Compound & Theory & Remark & Mo-Br separation at the saddle point for the dissociating bond [Å] & dTS(Br-Si), forming bond [Å] & Rigid-slab imaginary frequency at the first-order saddle point, given as a positive number [cm^-1] & net atomic Bader charges summed over the adsorbate in the transition state [e] & ZPE difference between transition state and initial state [eV] \\
\hline
surface reaction MoO2Br2* + SiI3* → MoO2Br* + SiBrI3* on the mixed Mo/Si-terminated (110) surface of tetragonal MoSi2 & rev-vdW-DF2 & a much lower path may exist & 3.57 & 2.97 & 43 & -1.45 & -0.02 \\